First-principles data

Formula, Symmetry, System, Theory, Remark, Result
Sn2PO4Cl, Ama2, "As substituting for O (site 3 of 3), 1 in 24", r2SCAN, -, net spin moment of the cell 1 μB; largest spin moment on one atom 0.306 μB
Cu2B2S3Se, "C2, #5", "P_S (site 2 of 2), on 1 of 12 sublattice sites", r2SCAN+rVV10, -, substitution energy 1.15 eV
MnGa2O4, I-4, "neutral Mn vacancy, 35-atom cell", HISS, -, computed gap between filled and empty levels 2.677 eV; net spin moment of the cell 18 μB; largest spin moment on one atom 4.284 μB
eta-Ti4Cu2O, -, "Cd_Ti (6-fold site), on 1 of 16 sublattice sites", PBEsol, -, density of states within about 0.4 eV of the Fermi level 0.946 states/eV per atom; spin polarisation near the Fermi level -1.65 %; net spin moment of the cell 1.249 μB; largest spin moment on one atom 0.069 μB
Cs2LiCrBr6, "P-3m1, #164", "(10-10) surface plane, t_film = 12.9 Å", HSE06, -, electron affinity 3.38 eV
MgZn2S3, P31m, "Cl substituting for S (next to 4 Zn), 1 in 18", TASK, "doubtful: the moment doesn't fit the electron count, so bands are partly filled on this k-mesh", net spin moment of the cell 0.500 μB; largest spin moment on one atom 0.048 μB
CoAl2, "P4/mmm, #123", "Si_Al, on 1 of 16 sublattice sites", r2SCAN, -, density of states within about 0.4 eV of the Fermi level 0.419 states/eV per atom
Y2C2Se, "P-1, #2", "Ta_Y, on 1 of 12 sublattice sites", PBEsol, -, density of states within about 0.4 eV of the Fermi level 0.301 states/eV per atom
potassium hydrogen sulfide, "Pmc2_1, #26", "(1 1 0) surface plane, t_film = 4.1 Å", HSE06, -, electron affinity 1.11 eV
YMn2PN, "Cmcm, #63", "Lu_Y, on 1 of 6 sublattice sites", HISS, -, net spin moment of the cell 37.46 μB; largest spin moment on one atom 2.859 μB
Na2Pb25Se27, "R3m, #160", dopants on mutually distant sites, PBEsol, -, computed widest gap near the Fermi level 0.377 eV; computed gap between filled and empty levels 0.000 eV
Mo2S3Te, P2/m, "sheet, 3 layers", N12-SX, doubtful, ionization energy 5.76 eV
Sn2ReWS6Se2, "Cm, #8", -, BEEF-vdW, -, volume 23.7 Å³/atom
Mg4AlSn, P4/mmm, "Hg substituting for Al, 1 in 4", LAK, -, substitution energy -0.23 eV
Mn2ZnC, "R-3m, #166", "P_C, on 1 of 7 sublattice sites", HSE06, -, substitution energy 0.33 eV
La2Rh4AlGe3, "P-4m2, #115", "neutral Al_La, relative to the pure elements, supercell of 40 atoms", r2SCAN, -, defect formation energy 3.07 eV